First-principles data

Calculations on B2 NiBe with LAK (remark: not checked against measurements; the lattice has imaginary phonons at 295 K in one or more functionals) yield an areal ballistic conductance for transport normal to the (001) plane of 0.910 ×10¹⁵ S/m², an areal ballistic conductance for transport normal to the (110) plane of 0.847 ×10¹⁵ S/m², an areal ballistic conductance for transport normal to the (111) plane of 0.863 ×10¹⁵ S/m² and a direction-averaged specific Sharvin conductance of 0.868 ×10¹⁵ S/m².
With r2SCAN + Landauer transport, we obtain for the fcc Cu(111) / fcc Ir(111) junction (mean of 3 small samples, listed from the bottom up, matched at 13:12 surface cells, strained by up to 1.7%, each crystal's close-packed rows turned from the last one's by 16°, with about 25% of the atoms exchanged at random between the two interfacial planes) (remark: this method missed its lab check on sharp joins of pure metals; the mixing is imposed, and needn't be stable) a specific resistance (resistance × area) of 0.673 fΩ m².
Calculations on gaseous Rh(hfac)(C2H4)2 (name: bis(ethylene)(hexafluoroacetylacetonato)rhodium) with ωB97X-D3(BJ) yield a vibrational zero-point energy of 4.871 eV.
Calculations on the reaction [C2H3O2]* + HfCl4 → Cl* + [C2H3O2]HfCl3* at a full inhibitor layer of acetic acid (bound by AcOH + OH* → C2H3O2* + H2O; 4.1 per nm²) on amorphous MoO3 with 4.1 OH per nm² (a model of molybdenum's native oxide) (1.46 nm² cell) with rev-vdW-DF2//r2SCAN+rVV10 (remark: not checked against measurements; a lower path may exist; a structure isn't fully relaxed; from a constrained structure, not a true saddle; one patch of a glass that a learned potential made; other bonds change too; the reference layer relaxed to a lower form) yield a ΔE‡ relative to the separated reactants of -0.27 eV and an activation energy Ea referenced to the adsorbed state of 0.75 eV.
With PBEsol, we obtain for a step running parallel to [011] on Al-terminated (100) terraces of cubic RuAl (Pm-3m) (unreconstructed, one layer high, from the vicinal (3 -1 1) surface with terraces 6.3 Å wide, second lowest-energy edge termination in PBEsol at midway chemical potentials, whose least coordinated atom is Al with 4 neighbours, with 1 more Al atom per period than the crystal and its terraces would have, mean over the Ru atoms with 13 neighbours within 3.09 Å) a displacement Δz from the ideal bulk site along the outward normal of the vicinal surface of 0.04 Å, a mean bond strain with respect to the bulk crystal of -0.3 % and a centre of gravity of the occupied d states referenced to the Fermi energy of -2.29 eV.
Calculations on the reaction MoCp2Cl2* + Al* → MoCp2Cl* + AlCl* on Mo(110) with harmonic transition-state theory on RPBE//rev-vdW-DF2 (remark: further bonds break past the saddle) yield a log10 of the forward rate constant in site⁻¹ s⁻¹ at 200 °C and unit coverages of 10.0, a log10 of the forward rate constant in site⁻¹ s⁻¹ at 300 °C and unit coverages of 10.7, a log10 of the forward rate constant in site⁻¹ s⁻¹ at 400 °C and unit coverages of 11.1 and a lg(k_rev/s⁻¹) at 300 °C, site-normalised, unit coverages of -12.8.
Calculations on TiCp2Me2 adsorbed on bare Cu(111) (molecular adsorbate, areal density 1.14 nm⁻²) with rev-vdW-DF2 (remark: the same calculation in r2SCAN+rVV10 missed its lab check) yield a binding energy to the surface (negative if bound) of -0.75 eV.
Calculations on the H_{i}–Si_{Al} pair in alpha-Al2O3 (R-3c) (charge -1, C3 symmetry, local vibrational mode: the 2nd highest of 2, a bend or wag of H across its bonds to Si and Al, 2-fold degenerate) with r2SCAN yield a proportion of the vibrational mode's kinetic energy localised on the hydrogen of the defect of 0.94.
With ωB97M-V//ωB97X-D3(BJ), we obtain for gaseous Si(vinyl)2 (name: divinylsilicon) (remark: not checked against measurements) a vertical ionization potential of 8.19 eV, an adiabatic ionisation energy of 7.71 eV, a vertical electron affinity EA_v of 0.70 eV, an adiabatic electron affinity Eea of 0.88 eV and an anion VDE of 0.90 eV.
With transition-state theory on HSE06-D3(BJ)//r2SCAN+rVV10, we obtain for the reaction N-H* + MoOF4 → N-MoOF3* + HF on β-Si3N4(0001) with 6.0 OH and 6.0 NH per nm² (1.50 nm² cell, gas at 10 Pa) (remark: r2SCAN+rVV10 missed its lab check on sticking probabilities; a lower path may exist; includes a surface proton's move; the slab has a lower form; with estimated vibrations) a log10[k(250 °C)/s⁻¹] for the adsorbed precursor state reacting of -10.3.
With r2SCAN+rVV10, we obtain for a free-standing (110) film of 10 cation layers cut from rock salt (Fm-3m) MgO (2×2 cell, with 5 HF taken up on each face per 50 Å² cell) (remark: not checked against measurements) a surface energy (mean of both faces, relative to the crystal and free HF at 0 K) of -1.75 J m⁻², an energy relative to the bulk rock salt (Fm-3m) phase and free HF at 0 K of -270.3 meV per cation and a ΔE per adsorbed HF with respect to the clean film (negative when adsorption is favored) of -2.755 eV.
With ωB97M-V//ωB97X-D3(BJ), we obtain for the gas-phase DEA reaction SnF2Br2 + e⁻ → SnF2Br⁻ + Br (remark: not checked against measurements) an Eth (thermochemical, 0 K) of -1.15 eV.
Calculations on an interstitial O2 molecule in amorphous In-Ga-Zn oxide (In:Ga:Zn = 4:2:3) (at a site beside a void where it rests at charge -1 as a superoxide ion, with O bonded to Zn at 2.10 Å, Zn at 2.17 Å, and O bonded to Zn at 2.05 Å, Zn at 2.48 Å, Fermi level at the conduction band minimum, against O2 gas) with HSE06 (relaxed in HSE06) (remark: a learned potential made the glass; not checked against measurements, and a related check on crystals missed; without dispersion; one site in one model) yield a ΔEf (charge -2) of 0.40 eV.
With rev-vdW-DF2, we obtain for the reaction Rh(Me-amd)(CO)2(g) + 2 NH3(g) → Rh(s) + 4 HCN(g) + 2 CO(g) + 11/2 H2(g) (Me-amd: N,N'-dimethylacetamidinate) (remark: this method missed its lab check, putting depositions too far uphill) an electronic energy change of the reaction, ΔE of 9.19 eV, a ΔG_rxn (200 °C, each gas at 1 bar) of 2.23 eV, a ΔG_rxn (300 °C, each gas at 1 bar) of 1.10 eV and a ΔG_rxn (400 °C, each gas at 1 bar) of -0.05 eV.
With scalar-relativistic MP2, we obtain for an isolated pair of neutral N and V atoms (lowest electronic state found, relative to the separate atoms) (remark: not checked against measurements) an interatomic potential energy U(r) at r = 0.1 Å of 11618.8 eV, an interatomic potential energy U(r) at r = 0.125 Å of 8128.1 eV, an interatomic potential energy U(r) at r = 0.15 Å of 5957.1 eV, an interatomic potential energy U(r) at r = 0.2 Å of 3453.4 eV, an interatomic potential energy U(r) at r = 0.25 Å of 2143.9 eV and an interatomic potential energy U(r) at r = 0.3 Å of 1412.0 eV.
With PBE0-D3(BJ), we obtain for the gas-phase reaction TaF4(NiPr2) → TaF4(NHiPr) + propene (remark: not checked against measurements) a reaction enthalpy ΔHr at T = 298 K of 74.9 kJ/mol and a ΔS_rxn at 298 K and 1 bar of 188 J/(mol K).
Calculations on the reaction NH2(g) + H* → NH3(g) (abstraction by a radical) at a surface Si atom on H-passivated 4H-SiC(11-20) (cell cross-section 1.07 nm² parallel to the surface) with r2SCAN+rVV10 yield a zero-point correction to E_ads before reaction of 0.06 eV and a ZPE correction to the reaction energy, separated reactants → separated products of 0.17 eV.
With LDA, we obtain for a SrTiO3/CaTiO3 superlattice (perovskite structure, (111) orientation) (repeat unit of 3 then 1 cation planes, zero applied stress, P1 symmetry, axes a ≤ b ≤ c of the pseudocubic cell) (remark: not checked against measurements; its symmetry isn't settled) an a of 3.815 Å, a b-axis lattice constant of 3.833 Å, a cell parameter along the c axis of 3.858 Å, a volume per formula unit of 56.41 Å^3, an average bond angle at the anions bridging octahedra of 165.1 deg and a maximum angular distortion of the unit cell from 90° of 0.2 deg.
With r2SCAN + SOC + Boltzmann transport with a constant relaxation time, we obtain for α-Pt2Si (r2SCAN-relaxed structure) (remark: the same calculation in r2SCAN missed its lab check on Hall coefficients for a constant mean free path; the mean Hall coefficient's sign depends on the scattering that is assumed; so anisotropic that a polycrystal's value can lie far from the mean) an ordinary RH (B ∥ a, B → 0, 295 K) of -0.287 ×10⁻¹⁰ m³/C, a low-field ordinary Hall coeff. (295 K, B ∥ c, n-type negative) of 1.11 ×10⁻¹⁰ m³/C and a directional mean of the ordinary Hall coefficient for ωcτ ≪ 1 at 295 K (RH < 0 for electrons) of 0.181 ×10⁻¹⁰ m³/C.
With rev-vdW-DF2, we obtain for the reaction Rh(acac)2* + H* → Rh(acac)* + Hacac* on Si-terminated MnP-type RhSi(011) (axes b < a < c) (Hacac: acetylacetone (enol), acac: acetylacetonate) (remark: this method puts whole depositions too far uphill) an energy change of the surface reaction, each species adsorbed on its own of -0.39 eV.
With DLPNO-CCSD(T)/CBS//B3LYP-D4 plus ωB97M-V/SMD solvation, we obtain for Si–Ge bond cleavage in Si(GeH3)(OH)2-GeH3 (a cluster model of SiGe) by HF in aqueous solution (3 extra explicit H2O, [etchant] = 1 M, associative pathway) (remark: this method missed its lab check; the vibrations don't confirm a saddle) a ΔG of TS2 vs. separated reactants (Si–Ge cleavage, 25 °C) of 62.8 kJ/mol.
Calculations on 4-layer MoSe2 with AbA BaB AbA BaB stacking (sites labeled bottom to top, uppercase for anions and lowercase for cations) with r2SCAN+rVV10 yield a lattice constant (fixed at the monolayer value) of 3.302 Å.
With r2SCAN ΔSCF, we obtain for Si on C's site next to interstitial C in C (Fd-3m) (charge -2, atom: Si with 5 C at 1.74 to 1.95 Å, part of the defect) (remark: such values missed their lab check; the frozen core may make Si's shifts 10 to 20% too large) a Si 2p core-level binding energy shift relative to substitutional Si on the C site in charge state 0 of -2.49 eV, an initial-state term of ΔEB(Si 2p) (reference: Si on the C site, defect charge 0) of -2.29 eV and a final-state relaxation contribution to the Si 2p BE shift (reference: Si on the C sublattice at charge 0) of -0.20 eV.
With PBE0-D3(BJ), we obtain for gaseous [In(SH)3]2 a molecular dipole moment of 1.07 D, a HOMO energy, E_HOMO of -7.47 eV, a calculated HOMO-LUMO energy gap of 5.62 eV, a zero-point energy (ZPE) of 148.0 kJ/mol, a standard entropy S° at 298 K of 584 J/(mol K) and a calculated harmonic wavenumber of the strongest IR absorption band of 369 cm-1.